formula, space group, theory, mean imaginary relative permittivity ε″ due to interband transitions in the 800–2500 nm range, mean absorption cross section per unit volume of a small sphere in water at wavelengths from 700 to 1350 nm [μm² per μm³], mean absorption cross section per unit volume of a small sphere in water at wavelengths from 400 to 700 nm [μm² per μm³]
Co19P12Y5, P-62m, r²SCAN, 31.4, 4.4, 14.6
Ca2NiSi, R3m, r²SCAN, 24.6, 7.5, 44.2
TaNb3In2C2, P3m1, r²SCAN, 25.2, 6.1, 10.5
Sc2ZrCd, P4/mmm, r²SCAN, 37.0, 6.2, 19.3